Formula & System & Functional & Remark & ¹⁴N isotropic hyperfine coupling constant [MHz] & ¹⁴N anisotropic hyperfine constant b (A∥ = a + 2b) [MHz] & Quadrupolar coupling constant C$_{Q}$ for nitrogen-14 [MHz] & Quadrupolar asymmetry parameter η$_{Q}$ & Spin density integrated over the atom's Voronoi cell [electrons] & l = 0 projected spin population in the atom's PAW sphere [electrons] \\
\hline
β-trisilicon tetranitride & antimony-for-nitrogen substitution (SbN), charge -3, spin 1/2, on the N site with 3 Si at a mean 1.74 Å, about C1 symmetry, nucleus: N with 3 Si at 1.75 to 1.82 Å, 2.75 Å from the atom with the most spin & HSE & this charge is never the stable one & 24.9 & 4.14 & -2.43 & 0.07 & 0.089 & 0.009 \\